Ba2InTiSe5 (barium indium titanium selenide) (Cmc2_1) by r2SCAN+rVV10 shifted to the HSE06 gap => calculated absorption edge offset above E_g 0.12 eV, lowest photon energy with direct absorption coefficient α_dir ≥ 10 μm⁻¹ 3.18 eV, direct absorption coefficient at 589 nm 0.88 per μm, ideal solar conversion efficiency of a 0.5 micron thick PV cell without phonon-assisted absorption 18.3 %